DFT results

According to r²SCAN+rVV10, the point defect H_Sb in GaAlSb2 (gallium aluminum antimonide) (P-4m2, tetragonal) (chemically ordered alloy) has a H–Al nearest-neighbour bond length for charge 0 of 1.67 Å, a Δr(H) from the lattice site, q = 0 of 1.32 Å, a H–Al nearest-neighbour bond length for charge -2 of 1.67 Å and a Δr(H) from the lattice site, q = -2 of 1.20 Å.